First-principles data

compound & case & theory & remark & E(top layer) − E(layer 6) [eV] & segregation energy from the 6th to the 2nd atomic layer, negative if favorable [eV] & ΔE_seg(L6→L3), negative for favourable segregation [eV] & layer-6-to-layer-4 segregation energy, negative values favour segregation [eV] \\
\hline
clean (110)-oriented InSb surface & neutral Si atom on In's site, surface cell area 1.80 nm² & RPBE//r²SCAN+rVV10 & r2SCAN+rVV10 missed its lab check & -0.25 & -0.04 & -0.13 & 0.02 \\
clean (110)-oriented GaP surface & neutral Ge atom on Ga's site, surface cell area 1.25 nm² & r²SCAN+rVV10 & this method missed its lab check & -1.01 & -0.41 & -0.30 & -0.18 \\